DFT results

Q: What does r2SCAN+rVV10 give for the clean InP(110) surface after uptake of 8.2 O atoms/nm² (A = 1.47 nm² per surface cell) (remark: a rebuilt layer, which a real surface needn't reach; from a provisional projection)?
A: The mean O-P ICOHP (added O bonded to 1 In and 1 P, with at least one of those over 0.6 Å above it) is -11.43 eV, the mean O-P bond order ICOBI (added O bonded to 1 In and 1 P, with at least one of those over 0.6 Å above it) is 0.96, the mean O-In ICOHP (added O bonded to 1 In and 1 P, with at least one of those over 0.6 Å above it) is -3.19 eV and the mean O-In bond order ICOBI (added O bonded to 1 In and 1 P, with at least one of those over 0.6 Å above it) is 0.40.